Simulation summary

When a neutral O vacancy in ZrO2 (P42/nmc) (24-atom cell, Zr-rich) is calculated with PBEsol, the E_f is 0.70 eV.
We ran r2SCAN on neutral copper at an interstitial site in sinoite (Si2N2O) (30-atom cell, from the pure elements) (remark: doubtful: it includes the strain energy of another functional's geometry) and found that its E_f is 4.28 eV.
When a neutral oxygen vacancy (site 3 of 3) in orthorhombic ordered Sn0.75Ge0.25O2 (Cmmm) (24-atom cell, from the pure elements) is calculated with PBE, the E_f is 3.75 eV.
We ran r²SCAN+rVV10 on a neutral hafnium vacancy in monoclinic ordered Hf0.5Ti0.5O2 (P21) (24-atom cell, from the pure elements) (remark: doubtful: it includes the strain energy of another functional's geometry) and found that its E_f is 17.54 eV.
We ran PBE on neutral tantalum on the titanium site (site 2 of 2) in orthorhombic Ti2TaRuAl8 (Amm2) (36-atom cell, from the pure elements) and found that its E_f is 0.59 eV.
We ran LDA on a neutral germanium vacancy in monoclinic GeTi3O8 (C2/m) (48-atom cell, from the pure elements) (remark: doubtful: it includes the strain energy of another functional's geometry) and found that its E_f is 10.26 eV.
When a neutral Si-on-C antisite (site 3 of 3) in SnSi4C5 (I-4m2) (50-atom cell, from the pure elements) is calculated with LAK (remark: doubtful: it includes the strain energy of another functional's geometry), the E_f is 3.73 eV.
We ran r²SCAN+D4 on a neutral nitrogen vacancy (site 3 of 6) in monoclinic Ga2AlN3 (Cm) (36-atom cell, from the pure elements) (remark: doubtful: it includes the strain energy of another functional's geometry) and found that its E_f is 4.50 eV.
We ran RPBE on a neutral H interstitial in YIn2AlO6 (R3) (40-atom cell, from the pure elements) (remark: doubtful: it includes the strain energy of another functional's geometry) and found that its E_f is 2.02 eV.
When neutral boron at an interstitial site in trigonal Nb2CN (P-3m1) (48-atom cell, from the pure elements) is calculated with SCAN (remark: doubtful: it includes the strain energy of another functional's geometry), the E_f is 3.01 eV.
We ran r2SCAN on the neutral indium self-interstitial in trigonal In2AlP3 (P3m1) (24-atom cell, from the pure elements) and found that its E_f is 4.39 eV.
We ran PBEsol on a neutral In vacancy (site 5 of 5) in In5P4As (Cm) (30-atom cell, from the pure elements) (remark: doubtful) and found that its E_f is 3.86 eV.
When a neutral oxygen vacancy in rhombohedral MgNiO2 (R-3m) (28-atom cell, from the pure elements) is calculated with LDA (remark: doubtful: it includes the strain energy of another functional's geometry), the E_f is 4.46 eV.
We ran r2SCAN on a neutral P-on-As antisite in Al2PAs (P3m1) (36-atom cell, from the pure elements) (remark: doubtful: it includes the strain energy of another functional's geometry) and found that its E_f is -0.19 eV.
We ran rev-vdW-DF2 on a neutral Se vacancy in WMoSe2Te2 (P-6m2) (24-atom cell, from the pure elements) and found that its E_f is 3.59 eV.
When a neutral Sb vacancy (site 5 of 5) in In2Al3Sb5 (P1) (30-atom cell, from the pure elements) is calculated with PBE (remark: doubtful), the E_f is 2.88 eV.
We ran PET-OMAD-S (machine-learned potential) on neutral indium on the arsenic site in rhombohedral In2NAs (R3m) (28-atom cell, from the pure elements) and found that its E_f is 0.17 eV.
When a neutral selenium vacancy in tetragonal ordered CdSe0.5Te0.5 (P-4m2) (32-atom cell, from the pure elements) is calculated with PBE, the E_f is 2.54 eV.
When a neutral Be vacancy (next to 4 Se) in CdBe4SSe4 (Imm2) (30-atom cell, from the pure elements) is calculated with PBE+D3(BJ) (remark: doubtful: it includes the strain energy of another functional's geometry), the E_f is 3.49 eV.
We ran PBEsol on neutral nitrogen at an interstitial site in trigonal NiCuAl (P3m1) (27-atom cell, from the pure elements) and found that its E_f is 0.56 eV.
When neutral aluminum on the zirconium site in D023 ZrAl3 (I4/mmm) (40-atom cell, Al-rich) is calculated with PBEsol, the E_f is 0.82 eV.
When a neutral Co-on-Si antisite (next to 4 Co) in Co2NiSi6 (P-3m1) (36-atom cell, from the pure elements) is calculated with vdW-DF-cx (remark: doubtful: it includes the strain energy of another functional's geometry), the E_f is 1.28 eV.
We ran PBEsol on a neutral F interstitial in GeSi3O8 (C2) (24-atom cell, from the pure elements) and found that its E_f is 0.48 eV.
When a neutral W vacancy in NbW2CN2 (P-6m2) (24-atom cell, from the pure elements) is calculated with MS2 (remark: doubtful: it includes the strain energy of another functional's geometry), the E_f is 2.90 eV.
We ran PET-OMat-S (machine-learned potential) on a neutral silicon vacancy in monoclinic ordered NiSi0.25Ge0.75 (Pm) (32-atom cell, from the pure elements) and found that its E_f is 1.93 eV.
We ran PBE on neutral aluminum on the antimony site in AlSb (32-atom cell, Al-rich) (remark: doubtful: it includes the strain energy of another functional's geometry) and found that its E_f is 1.84 eV.
When neutral hydrogen at an interstitial site in trigonal K2PdC2 (P-3m1) (30-atom cell, from the pure elements) is calculated with PBEsol (remark: doubtful: it includes the strain energy of another functional's geometry), the E_f is 0.57 eV.
When a neutral Mn-on-Mg antisite in MgMn3Te4 (P-4m2) (32-atom cell, from the pure elements) is calculated with PBEsol, the E_f is 1.74 eV.
We ran TPSS on a neutral Al vacancy (next to 10 Al and 2 Ni) in Ni2Al5 (C2/m) (28-atom cell, Ni-rich) (remark: doubtful: it includes the strain energy of another functional's geometry) and found that its E_f is 0.68 eV.
When a neutral copper vacancy in orthorhombic Mg6CuSb (Amm2) (32-atom cell, from the pure elements) is calculated with LDA (remark: doubtful: it includes the strain energy of another functional's geometry), the E_f is 0.08 eV.
We ran PBE on a neutral Ga vacancy (next to 3 As and 1 P) in Ga4N2PAs (P3m1) (32-atom cell, from the pure elements) and found that its E_f is 0.76 eV.
We ran PBE+D3(BJ) on neutral lithium at an interstitial site in 2H-MoSe2 (P63/mmc) (24-atom cell, Mo-rich) and found that its E_f is -0.40 eV.